compound & system & method & remark & energy of removal at the most favourable site found, using surface ligands where any are needed [eV] \\
\hline
bare molybdenum (100) facet & removal of one surface atom as Mo(g), in-plane supercell area: 0.79 nm2 & RPBE//r2SCAN+rVV10 & not checked against measurements; an upper bound; r2SCAN+rVV10's magnetism here may be an artefact & 5.95 \\
initially bare NiAl(110), after adsorbing 17.3 H per nm² & removal of one surface atom as Ni(g), 0.92 nm² cell & r2SCAN+rVV10 & not checked against measurements; an upper bound & 5.55 \\
initially clean bixbyite In2O3(111) after adsorption of 3.4 HBr/nm² & removal of one surface atom as InBr3(g), in-plane supercell area: 1.78 nm2 & rev-vdW-DF2//r2SCAN+rVV10 & not checked against measurements; an upper bound & 4.71 \\
initially clean anatase TiO2(101) after substitution of 5.2 O atoms per nm², each by 2 Br & removal of one surface atom as TiBr4(g), in-plane supercell area: 1.16 nm2 & rev-vdW-DF2//r2SCAN+rVV10 & not checked against measurements; a rebuilt layer, which a real surface needn't reach; an upper bound & 3.59 \\
initially bare ZrO2(-111) (monoclinic phase), 3.0 O/nm² exchanged, 2 F in for every O out & removal of one surface atom as ZrF4(g), in-plane supercell area: 1.33 nm2 & RPBE//r2SCAN+rVV10 & not checked against measurements; an upper bound & 2.82 \\
Br-covered Ru(0001) at a coverage of 4.0 Br atoms/nm², starting from the clean surface & removal of one surface atom as Ru(g), in-plane supercell area: 0.76 nm2 & rev-vdW-DF2//r2SCAN+rVV10 & not checked against measurements; an upper bound & 8.59 \\
initially bare wurtzite ZnO(10-10), after adsorbing 1.5 HCl per nm² & removal of one surface atom as ZnCl2(g), 1.34 nm² cell & r2SCAN+rVV10 & not checked against measurements; an upper bound & 3.69 \\
H-covered Cu(110) at a coverage of 22.3 H atoms/nm², starting from the clean surface & removal of one surface atom as Cu(g), in-plane supercell area: 0.72 nm2 & r2SCAN+rVV10 & not checked against measurements; an upper bound & 4.39 \\